DFT results

Calculations on K2LiEuCl6 (space group Fm-3m) with r2SCAN+rVV10 yield a number of electrons in occupied 3p states per K atom of 6.0, an occupied K 3p band center relative to the valence band maximum of -11.97 eV, a number of electrons in occupied 5d states per Eu atom of 1.9, a number of electrons in occupied 4f states per Eu atom of 6.3, an occupied Eu 4f band center relative to the valence band maximum of -0.99 eV and a number of electrons in occupied 3p states per Cl atom of 5.6.
With r2SCAN+rVV10, we obtain for monoclinic C$_{8}$H$_{7}$IO (space group Cc, #9) a number of electrons in occupied 2p states per C atom of 2.8, an occupied C 2p band center relative to the valence band maximum of -4.65 eV, a number of electrons in occupied 1s states per H atom of 0.7, an occupied H 1s band center relative to the valence band maximum of -5.26 eV, a number of electrons in occupied 2p states per O atom of 4.6 and an occupied O 2p band center relative to the valence band maximum of -3.25 eV.
Calculations on tetragonal HfRh$_{5}$Zn$_{4}$ (space group P4/mmm, #123) with r²SCAN yield a number of electrons in occupied 5d states per Hf atom of 2.9, a centroid of the occupied Hf 5d PDOS (E$_{F}$ = 0) of -3.38 eV, a number of electrons in occupied 4d states per Rh atom of 8.6, a centroid of the occupied Rh 4d PDOS (E$_{F}$ = 0) of -2.31 eV, a number of electrons in occupied 3d states per Zn atom of 10 and a centroid of the occupied Zn 3d PDOS (E$_{F}$ = 0) of -6.84 eV.
Calculations on monoclinic Cs$_{2}$MnNp$_{2}$Se$_{6}$ (space group C2/m, #12) with r2SCAN+rVV10 yield a number of electrons in occupied 5p states per Cs atom of 6.0, an occupied Cs 5p band center relative to the valence band maximum of -8.59 eV, a number of electrons in occupied 3d states per Mn atom of 5.3, an occupied Mn 3d band center relative to the valence band maximum of -2.70 eV, a number of electrons in occupied 6d states per Np atom of 2.3 and a number of electrons in occupied 5f states per Np atom of 3.9.